{"formula": "Pd7InSn2", "sg": "I4/mmm", "xc": "r2SCAN meta-GGA", "ρλ figure of merit along the worst transport axis [×10⁻¹⁶ Ω m²]": 16.3}
{"formula": "Zr2AuIn", "sg": "Pmmm", "xc": "r2SCAN meta-GGA", "ρλ figure of merit along the worst transport axis [×10⁻¹⁶ Ω m²]": 23.3}
{"formula": "Ba3Au2", "sg": "R-3c", "xc": "r2SCAN meta-GGA", "ρλ figure of merit along the worst transport axis [×10⁻¹⁶ Ω m²]": 48.5}
{"formula": "Sc8CoAg2", "sg": "C2/m", "xc": "r2SCAN meta-GGA", "ρλ figure of merit along the worst transport axis [×10⁻¹⁶ Ω m²]": 59.5, "charge-current spin polarization P_j [%]": 47}